| crystal | symmetry | system | theory | remark | surface energy [J m-2] |
|---|---|---|---|---|---|
| K2CuVTe4 | Fddd | (001) surface | r2SCAN+rVV10 | - | 0.17 |
| A15 IrMo3(100) slab | - | - | GGA-PBEsol | - | 3.17 |
| hexagonal Y3LaSe4(10-12) slab | P63/mmc | - | r2SCAN+rVV10 | - | 0.98 |
| triclinic C12As4N12BrF31(012) slab | P1 | - | r2SCAN+rVV10 | - | 0.11 |
| Ta3Be2Si | Fd-3m | (110) surface | r²SCAN | - | 2.52 |
| Sr2Ru3O10 | P1 | (10-2) surface | r²SCAN | may be polar | 0.64 |
| La2Bi | I4/mmm | (114) surface | r2SCAN+rVV10 | - | 0.95 |
| CuGe4Te4 | P-43m | (211) surface | r²SCAN | - | 0.06 |
| monoclinic Zr3Sc7K3S15(001) slab | Cm | - | r²SCAN | - | 0.36 |
| RhSn | P6/mmm | (10-10) surface | r²SCAN | - | 1.36 |
| trigonal Ta7N9(10-11) slab | P321 | - | r²SCAN | - | 2.08 |
| monoclinic Zn12Mg2CaGeF32(121) slab | C2 | - | r2SCAN+rVV10 | - | 0.71 |
| cubic Co2MnTa(211) slab | Fm-3m | - | r²SCAN | - | 3.02 |
| cubic TiAlAcSrO6(110) slab | F-43m | - | r²SCAN | may be polar | 4.15 |
| rhombohedral Ru7Ti6Sc(02-21) slab | R-3 | - | r²SCAN | - | 2.93 |
| monoclinic Ti9Hf3Na4N16(115) slab | Pm | - | r²SCAN | - | 1.19 |